compound & symmetry & theory & result \\
\hline
MgCdTe$_{2}$ & P-4m2, #115 & r²SCAN+rVV10 & V$_{zz}$(Te) -9.60 ×10²¹ V/m²; asymmetry parameter of the electric field gradient at Te 0.94 \\
Ba$_{2}$Rh$_{2}$Ga$_{3}$ & P2$_{1}$/c, #14 & DFT (r2SCAN) & V$_{zz}$(Ba) -10.1 ×10²¹ V/m²; asymmetry parameter of the electric field gradient at Ba 0.49; Ba NQCC (absolute value) 57.6 MHz; Ba NQR frequency ν$_{NQR}$ (highest line) 30.0 MHz; V$_{zz}$(Rh) 5.46 ×10²¹ V/m²; asymmetry parameter of the electric field gradient at Rh 0.88 \\
ScPd2Cu3 & C2/c & DFT (r2SCAN) & V$_{zz}$(Sc) -1.30 ×10²¹ V/m²; asymmetry parameter of the electric field gradient at Sc 0.86; Sc NQCC (absolute value) 6.89 MHz; Sc NQR frequency ν$_{NQR}$ (highest line) 1.36 MHz; V$_{zz}$(Pd) 8.50 ×10²¹ V/m²; asymmetry parameter of the electric field gradient at Pd 0.81 \\
Fe$_{4}$Rh & I4/mmm, #139 & DFT (r2SCAN) & V$_{zz}$(Rh) 0.99 ×10²¹ V/m²; asymmetry parameter of the electric field gradient at Rh 0.00 \\
Cs$_{2}$Pt(CN)$_{4}$Br$_{2}$ & C2/c, #15 & DFT (r2SCAN) & V$_{zz}$(Cs) -3.96 ×10²¹ V/m²; asymmetry parameter of the electric field gradient at Cs 0.84; Cs NQCC (absolute value) 0.329 MHz; Cs NQR frequency ν$_{NQR}$ (highest line) 0.065 MHz; V$_{zz}$(Br) 67.4 ×10²¹ V/m²; asymmetry parameter of the electric field gradient at Br 0.03 \\
Ni5SnGe & P4/mmm & DFT (r2SCAN) & V$_{zz}$(Sn) -3.28 ×10²¹ V/m²; asymmetry parameter of the electric field gradient at Sn 0.00; V$_{zz}$(Ge) 1.75 ×10²¹ V/m²; asymmetry parameter of the electric field gradient at Ge 0.00; Ge NQCC (absolute value) 8.30 MHz; Ge NQR frequency ν$_{NQR}$ (highest line) 1.38 MHz \\
Au3K2RbAs2 & #166 & r²SCAN+rVV10 & V$_{zz}$(Rb) -2.91 ×10²¹ V/m²; asymmetry parameter of the electric field gradient at Rb 0.00; Rb NQCC (absolute value) 9.39 MHz; Rb NQR frequency ν$_{NQR}$ (highest line) 4.70 MHz; V$_{zz}$(K) 0.82 ×10²¹ V/m²; asymmetry parameter of the electric field gradient at K 0.00 \\
Sr(XeF2)3(PF6)2 & C2/m & r²SCAN+rVV10 & V$_{zz}$(Sr) 2.42 ×10²¹ V/m²; asymmetry parameter of the electric field gradient at Sr 0.26; Sr NQCC (absolute value) 17.8 MHz; Sr NQR frequency ν$_{NQR}$ (highest line) 2.95 MHz \\